monoclinic HfO2, space group P21/c, doped with calcium (3.12% of cation sites) and containing 1.56% compensating oxygen vacancies, polar-phase (111) in-plane lattice, ε∥ = -2%, this phase in its lowest-energy epitaxial orientation, single quasirandom Hf31CaO63 supercell | LDA (remark: not checked against measurements; the monoclinic phase is strongly distorted) | energy relative to the polar Pca21 film: 24.7 meV per formula unit